DFT results

- rhombohedral CuSe$_{2}$Zn [R3m, No. 160]: GGA-PBE unit-cell parameter a 3.962 angstrom, unit-cell edge length c 19.60 angstrom, calculated density 5.362 g/cc, avg. NN distance r$_{NN}$ 2.424 angstrom, min. internuclear distance 2.405 angstrom
- tetragonal CNZr$_{2}$(110) surface [P4/mmm, No. 123], slab thickness = 4.7 Å: GGA-PBE density of states N(E) averaged over approximately E$_{F}$ ± 0.2 eV 0.351 states/eV per atom
- Cs2Y2Cd2Te5Se [Amm2]: HSE06@PBE calculated energy gap 2.28 eV
- hexagonal HfMoN$_{2}$(11$\bar{2}$0) surface [P$\bar{6}$m2, No. 187], slab thickness = 7.3 Å: GGA-PBE density of states N(E) averaged over approximately E$_{F}$ ± 0.2 eV 0.435 states/eV per atom
- Cd2MgS3 [P3m1], (11-20) surface, 8.2 Å film: SevenNet-0 (machine-learned potential) surface energy 0.44 J/m²
- tetragonal AlAsGeSe [P4/mmm, No. 123]: GGA-PBE (remark: doubtful) average Fermi velocity 7.538 10⁵ m/s
- RhCo [P-6m2], (11-20) surface, 6.5 Å film: GGA-PBEsol density of states N(E) averaged over approximately E$_{F}$ ± 0.2 eV 1.493 states/eV per atom, spin polarisation in the vicinity of the Fermi level -32.44 %, maximum local spin moment 1.984 Bohr magnetons
- monoclinic ordered Zr$_{0.5}$Ti$_{0.5}$O$_{2}$(010) surface [P2$_{1}$/m, No. 11], slab thickness = 5.8 Å: GGA-PBEsol ionisation energy 7.53 eV
- Ga3Al2PSb4 [Cm]: PET-OMat-S (machine-learned potential) transverse sound velocity v$_{t}$ of the polycrystalline aggregate 2.568 km s⁻¹, Debye characteristic temperature from elastic data 279.2 K
- α-cadmium sulfate [Pmn2$_{1}$, No. 31], Cu substitutional on Cd (CuCd), 1 in every 4 substituted: GGA-PBE substitution energy 2.39 eV
- RuCuAl4 [P4/mmm]: PET-OMAD-S (machine-learned potential) lowest q = 0 optical phonon frequency ν$_{opt}$ (minus sign if imaginary) 129.2 cm-1
- monoclinic CoGeNiSi(010) surface [P2$_{1}$/m, No. 11], slab thickness = 9.7 Å: GGA-PBE density of states N(E) averaged over approximately E$_{F}$ ± 0.2 eV 0.471 states/eV per atom
- trigonal Al$_{2}$InO$_{6}$Sc [P$\bar{3}$m1, No. 164]: r²SCAN calculated widest DOS gap near the Fermi level E$_{F}$ 3.600 eV, calculated energy gap between occupied and unoccupied states 3.600 eV
- monoclinic Sb$_{2}$Sc$_{2}$SeTe$_{5}$ [Cm, No. 8]: GGA-PBEsol E$_{f}$ -0.61 eV atom⁻¹
- trigonal Ag$_{3}$In [P$\bar{3}$m1, No. 164], neutral Ag-on-In antisite (AgIn), periodic cell with 36 atoms: GGA-PBEsol (remark: doubtful) density of states N(E) averaged over approximately E$_{F}$ ± 0.4 eV 0.301 states/eV per atom
- monoclinic GeHfN$_{8}$Sn$_{4}$ [Pm, No. 6]: r²SCAN calculated energy gap 0.75 eV